fcc La in #225 | PBE | density of states within about 0.4 eV of the Fermi level 1.631 states/eV per atom
CoNiSi4 in P4/mmm | PBE | density of states within about 0.4 eV of the Fermi level 0.200 states/eV per atom
SrPtAs in #194 | PBEsol | density of states within about 0.4 eV of the Fermi level 0.539 states/eV per atom
NbMoS<sub>4</sub> in #8 | LDA | density of states within about 0.4 eV of the Fermi level 0.540 states/eV per atom
Sc2TaNbRu2Fe2 in P4mm, 1 + 1 superlattice | PBEsol | density of states within about 0.4 eV of the Fermi level 0.468 states/eV per atom | spin polarisation near the Fermi level 11.16 % | largest spin moment on one atom 0.219 μB
ordered Ta<sub>0.5</sub>Nb<sub>0.5</sub>As<sub>0.5</sub>P<sub>0.5</sub> in #31, superlattice with 2/2 periodicity | PBE | density of states within about 0.4 eV of the Fermi level 0.251 states/eV per atom
WC-type TaN | PBE | density of states within about 0.4 eV of the Fermi level 0.055 states/eV per atom
Pt<sub>2</sub>NiPdGe<sub>4</sub> in #4, superlattice with 2/2 periodicity | PBE | density of states within about 0.4 eV of the Fermi level 0.350 states/eV per atom